thermal ALD of Rh on Rh(211) from Rh(acac)(cod), then N2H4, doses: 10 Pa for 2 s then 100 Pa for 10 s, with 5 s purges, acac: acetylacetonate, cod: 1,5-cyclooctadiene | a mean-field microkinetic model on rev-vdW-DF2 (worse than guessing on published processes) (remark: this model missed its lab check; every site acts as a step edge in the model; the precursor already loosens a ligand as it lands; the model has no sink for the precursor's carbon, so any that stays limits growth; self-limited growth, with solid C favoured) | net Rh growth per cycle (300 °C): 0.28 atoms/nm²